Compound & Space group & System & Method & Remark & Highest zone-center phonon [cm⁻¹] \\
\hline
cubic K3Sb & Fm-3m & at 4 GPa & PBE+D3 & without LO-TO splitting & 145 \\